Computed values

Crystal, Space group, System, Method, Remark, Magnetic moment per atom [μ_B/atom], experimental value
VSnS4, -, sheet, PBEsol, -, 0.12, -
Pt3Co2Fe, C2/m, "(010) surface plane, t_film = 7.6 Å", PBE, -, 1.35, -
NiPS3, C2/m, "two-dimensional (2D) nanosheet, 2 layers thick", r2SCAN+rVV10, not the ground state, 0.40, -
FeRh, -, "(110) film, about 8 Å thick, with Ti for the outermost Fe", PBE, -, 0.88, -
alpha-CrSr2O4, I4/mmm, "(001) surface plane, t_film = 18.8 Å", r2SCAN, -, 0.29, -
TiPS3, R-3, "sheet, 2 layers", optB86b-vdW, doubtful, 0.13, -
tetragonal Fe2B, I4/mcm, -, PBEsol, -, 1.12, saturation moment per atom 1.27 μB (extrapolated to 0 K)
MnCrTe2, P-3m1, "(11-20) surface plane, t_film = 8.4 Å", PBE, -, 1.95, -
NdO, Fm-3m, -, PBEsol, -, 1.81, -
NiCo2Ir, -, "thin film exposing the (100) face, ~10 Å thick ({100} of the parent tetragonal lattice), outermost Co replaced by Rh", r2SCAN, -, 1.28, -
CdCl2-type NiCl2, -, -, r2SCAN0, -, 0.67, -
MnPtSb, F-43m, "(110) surface, 8.7 Å film", PBE, -, 1.34, -